{"compound": "loss of hydrogen to the surface, cyclo[CH(SiH)CHCHCHCH]* → cyclo[CH(Si)CHCHCHCH]* + H*, on Si-terminated C54-TiSi2(111)", "method": "r²SCAN+rVV10//rev-vdW-DF2", "remark": "not checked against measurements", "ΔE_rxn (species adsorbed separately) [eV]": 0.03}
{"compound": "the reaction Ti(CH3CH(CH2)CH3)(CH3)Cl2* → Ti(CH3C(CH2)CH3)(CH3)Cl2* + H* on Al-terminated γ-TiAl(110)", "method": "RPBE//rev-vdW-DF2", "remark": "this method puts whole depositions too far uphill", "ΔE_rxn (species adsorbed separately) [eV]": 0.44}
{"compound": "SiBr3I* → SiBr3* + I* on the Si-terminated tetragonal MoSi2(112) surface", "method": "optB88-vdW//rev-vdW-DF2", "remark": "not checked against measurements; an adsorbate has partly split", "ΔE_rxn (species adsorbed separately) [eV]": -1.23}
{"compound": "reaction Mo(N(CH3)2)4* + O* → Mo(CH3NCH2)(N(CH3)2)3* + OH* on Mo(110)", "method": "r²SCAN+rVV10//rev-vdW-DF2", "remark": "this method puts whole depositions too far uphill", "ΔE_rxn (species adsorbed separately) [eV]": -0.13}
{"compound": "CHC* → C2* + H* on Cu(111)", "method": "rev-vdW-DF2", "remark": "not checked against measurements", "ΔE_rxn (species adsorbed separately) [eV]": 0.56}
{"compound": "OH/NH-covered β-Si3N4(0001), with 6.0 OH nm⁻² and 6.0 NH nm⁻²", "system": "reaction N-H* + HfI4 → N-HfI3* + HI, 1.50 nm² supercell", "method": "ωB97M-V//r²SCAN+rVV10", "remark": "not checked against measurements; other bonds change too; the slab has a lower form", "ΔE_rxn (separated reactants → adsorbed products) [eV]": -0.38, "E(separated products) − E(separated reactants) [eV]": 0.00, "desorption energy E_des of the gas-phase product [eV]": 0.37}
{"compound": "splitting of surface-bound SiCl2N(C(CH3)(NCH3))(CH3) into surface-bound SiClN(C(CH3)(NCH3))(CH3) and one Cl adatom on the IrSi(011) slab terminated by silicon (bulk cell edges b < a < c)", "method": "rev-vdW-DF2", "remark": "not checked against measurements", "ΔE_rxn (species adsorbed separately) [eV]": -0.74}
{"compound": "NH* + O* → OH* + N* step on the Si-terminated (111) facet of NiSi2", "method": "optB88-vdW//rev-vdW-DF2", "remark": "not checked against measurements", "ΔE_rxn (species adsorbed separately) [eV]": -0.07}
{"compound": "biaxially strained H-covered Si(001)-(2×1), ε = −1.5%", "system": "reaction H* + H* → H2(g) (recombinative desorption) at neighbouring atoms of two dimers in one row (Si-H and Si-H), 2.29 nm² surface cell", "method": "ωB97M-V//r²SCAN+rVV10", "remark": "not checked against measurements", "reaction energy including product desorption [eV]": 2.74, "E_rxn, adsorbed final state, no desorption [eV]": 2.69, "desorption energy E_des (gaseous product) [eV]": 0.05}
{"compound": "bare W(110) surface", "system": "reaction Ru(tmm)(CO)3 → Ru(tmm)(CO)2* + CO* (Ru(tmm)(CO)3 = tricarbonyl(trimethylenemethane)ruthenium) at a full inhibitor layer of acetic acid (bound by AcOH → C2H3O2* + ½ H2; 7.4 per nm²), less one molecule per cell,, 1.48 nm² supercell", "method": "optB88-vdW//r²SCAN+rVV10", "remark": "not checked against measurements; the inhibitors move aside, over an unknown barrier", "ΔE_rxn (separated reactants → adsorbed products) [eV]": -0.23}
{"compound": "dissociation of adsorbed AlCl into adsorbed Al and Cl on the Al-terminated Al3Ta(110) surface", "method": "r²SCAN+rVV10//rev-vdW-DF2", "remark": "this method puts whole depositions too far uphill", "ΔE_rxn (species adsorbed separately) [eV]": -0.22}
{"compound": "non-crystalline SiO2 with 4.1 surface OH groups per square nanometer", "system": "reaction [C4H10O3P]* + Ru(PhEt)(Et-chd) → [C4H10O3P]Ru(PhEt)* + Et-chd (Ru(PhEt)(Et-chd) = (1-ethyl-1,4-cyclohexadiene)(ethylbenzene)ruthenium) at a full inhibitor layer of butylphosphonic acid (bound by BuPO3H2 + OH* → PC4H10O3* + H2O; 3.4 per nm²), 1.45 nm² supercell", "method": "rev-vdW-DF2//r²SCAN+rVV10", "remark": "not checked against measurements; one patch of a glass that a learned potential made; the slab has a lower form", "E(separated products) − E(separated reactants) [eV]": 2.79}
{"compound": "the reaction SiF(CH3)3* → Si(CH3)3* + F* on Ru(0001)", "method": "r²SCAN+rVV10//rev-vdW-DF2", "remark": "not checked against measurements", "ΔE_rxn (species adsorbed separately) [eV]": 0.09}
{"compound": "clean Si(001)-(2×1) with one top-layer Ga neighbour that is not bonded to the reaction site, at the nearest like site", "system": "reaction PH3(g) → PH2* + H* (dissociative adsorption) at the two atoms of one dimer (bare Si and bare Si), 2.36 nm² surface cell", "method": "RPBE//r²SCAN+rVV10", "remark": "not checked against measurements", "E(product) − E(separated reactants) [eV]": -1.76}
{"compound": "clean Si(001)-2x1 with its in-plane lattice constant changed by −1.5%", "system": "reaction S (adatom) + Si (top layer) → S (top layer) + Si (adatom) (an adatom's exchange into the top layer), 2.29 nm² surface cell", "method": "HSE06-D3(BJ)//r²SCAN+rVV10", "remark": "not checked against measurements; a bare dimer is flat rather than buckled in some state", "E_rxn [eV]": 1.01, "reaction energy into the product at the optimal site identified [eV]": 0.62}
{"compound": "bare TiN(100)", "system": "reaction [CH3O]* + Ru(dmbd)(CO)3 → [CH3O]Ru(dmbd)(CO)2* + CO (Ru(dmbd)(CO)3 = tricarbonyl(2,3-dimethylbutadiene)ruthenium) at a full inhibitor layer of trimethoxy(propyl)silane (bound by Si(nPr)(OMe)3 → SiC5H13O2* + CH3O*; 1.7 per nm²), less one molecule per cell,, 1.78 nm² cell", "method": "optB88-vdW//r²SCAN+rVV10", "remark": "not checked against measurements; a spectator ligand has slipped on or left its metal; its electronic state is in doubt", "E(separated products) − E(separated reactants) [eV]": 0.88}
{"compound": "methylated silica glass (SiCOH) with equal numbers of methyl groups and Si atoms (simulation cell Si22C22O33H66)", "system": "reaction Si-CH3 + H2 → Si-H + CH4 of one molecule with one Si-CH3 bond, lowest among the bonds of this kind examined", "method": "PBE0-D3(BJ) on r²SCAN+rVV10 geometries", "remark": "the same calculation in r2SCAN+rVV10 missed its lab check on reaction energies; the glass is a bond-switching model", "reaction energy (relative to the gas-phase molecule and pristine glass, by-product in the gas phase, negative if exothermic) [eV]": -0.16}
{"compound": "IrCl(CO)* → Ir(CO)* + Cl* on Ir(111)", "method": "rev-vdW-DF2", "remark": "this method puts whole depositions too far uphill", "ΔE_rxn (species adsorbed separately) [eV]": 0.48}
{"compound": "hydroxylated monoclinic ZrO2(-111), with 4.5 bridging OH per nm²", "system": "reaction HfCl4 → HfCl3* + Cl*, 1.33 nm² cell", "method": "r²SCAN+rVV10", "remark": "not checked against measurements; the product is barely a minimum", "ΔE_rxn (separated reactants → adsorbed products) [eV]": -2.12}
{"compound": "the reaction MoO2(NH2)Br2* → MoO2(NH2)Br* + Br* on Mo/N-terminated β-Mo2N(001)", "method": "r²SCAN+rVV10//rev-vdW-DF2", "remark": "this method puts whole depositions too far uphill", "ΔE_rxn (species adsorbed separately) [eV]": -1.35}
{"compound": "SiIN(CH3)2(a) → N(CH3)2(a) + SiI(a) at the Si-terminated TaSi2(10-12) surface", "method": "rev-vdW-DF2", "remark": "not checked against measurements", "ΔE_rxn (species adsorbed separately) [eV]": -0.22}
{"compound": "reaction SiF* → F* + Si* on Ni/Si-terminated NiSi(010) (axes b < a < c)", "method": "rev-vdW-DF2", "remark": "not checked against measurements", "ΔE_rxn (species adsorbed separately) [eV]": 0.03}
{"compound": "the reaction Co(CH3C(CH2)CH3)Cl* → CoCl* + CH3C(CH2)CH3* on Al/Co-terminated CoAl(110)", "method": "RPBE//rev-vdW-DF2", "remark": "this method puts whole depositions too far uphill; the program warned about an electronic state", "ΔE_rxn (species adsorbed separately) [eV]": -0.39}
{"compound": "Si0.5Ge0.5(100)-(2×1) surface, each dimer atom capped by one F", "system": "etch step F(g) → F (on its neighbour Ge), with none of the surface's bonds parted (the first reaction of F• near the Ge-Ge back bond of (*Ge)GeF3; once the site has reacted with 2 F2), 1.22 nm² surface cell", "method": "r²SCAN+rVV10", "remark": "not checked against measurements; its electronic state is in doubt; one random arrangement of the alloy; the product is barely a minimum", "energy of the product relative to the separated reactants [eV]": -2.79}
{"compound": "non-crystalline HfO2 with 6.7 surface OH groups per square nanometer", "system": "reaction O-H* + Hf(NMe2)4 → O-Hf(NMe2)3* + HNMe2 (Hf(NMe2)4 = tetrakis(dimethylamido)hafnium) at a full inhibitor layer of chlorotrimethylsilane (bound by SiMe3Cl + H* → SiC3H9* + HCl; 2.5 per nm²), 1.19 nm² supercell", "method": "rev-vdW-DF2//r²SCAN+rVV10", "remark": "not checked against measurements; a surface atom is drawn up, over an unknown barrier; one patch of a glass that a learned potential made", "ΔE_rxn (separated reactants → adsorbed products) [eV]": -0.38, "E(separated products) − E(separated reactants) [eV]": -0.01}
{"compound": "breakdown of Al(C2H5)F already adsorbed on Al/Ni-terminated NiAl(110) into AlF* and C2H5*", "method": "r²SCAN+rVV10//rev-vdW-DF2", "remark": "this method puts whole depositions too far uphill", "ΔE_rxn (species adsorbed separately) [eV]": 0.86}
{"compound": "amorphous SiO2 with one OH group to six Si (modelled as Si36O75H6)", "system": "reaction Si-OH + H2 → Si-H + H2O of one molecule with one Si-OH bond, at one 1.61 Å bond picked as typical, with the attacked Si bonded to 4 O, and the leaving O to 1 H and 1 Si at an angle of 127° to the bond", "method": "r²SCAN+rVV10", "remark": "this method missed its lab check on reaction energies; the glass is a bond-switching model", "reaction energy (relative to the gas-phase molecule and pristine glass, by-product in the gas phase, negative if exothermic) [eV]": 1.22}
{"compound": "amorphous MoO3, OH coverage 4.1 nm⁻² (native MoOx model)", "system": "reaction Ru(tmm)(CO)3 → C7H5O3Ru* + H* (by C-H scission; Ru(tmm)(CO)3 = tricarbonyl(trimethylenemethane)ruthenium), 1.46 nm² supercell", "method": "HSE06-D3(BJ)//r²SCAN+rVV10", "remark": "not checked against measurements; one patch of a glass that a learned potential made", "ΔE_rxn (separated reactants → adsorbed products) [eV]": -1.51}
{"compound": "the reaction cyclo[CH(SiI3)CHCHCHCH]* → (Cp)* + SiI3* on Ni-terminated δ-Ni2Si(100) (axes b < a < c)", "method": "optB88-vdW//rev-vdW-DF2", "remark": "not checked against measurements", "ΔE_rxn (species adsorbed separately) [eV]": -1.31}
{"compound": "Nb(CH3)2Cl2(ads) → Nb(CH3)2Cl(ads) + Cl(ads) on Si-terminated NbSi2(10-12)", "method": "rev-vdW-DF2", "remark": "this method puts whole depositions too far uphill; the surface itself rearranges", "ΔE_rxn (species adsorbed separately) [eV]": -0.37}
{"compound": "Ti(CH2)Cl3(a) → TiCl3(a) + CH2(a) at the Al-terminated Al3Ti(110) surface", "method": "r²SCAN+rVV10//rev-vdW-DF2", "remark": "this method puts whole depositions too far uphill; may include the slab's own magnetism", "ΔE_rxn (species adsorbed separately) [eV]": 0.00}
{"compound": "the reaction CH3NHCH2* → CH3NHCH* + H* on Rh(111)", "method": "RPBE//rev-vdW-DF2", "remark": "not checked against measurements", "ΔE_rxn (species adsorbed separately) [eV]": -0.02}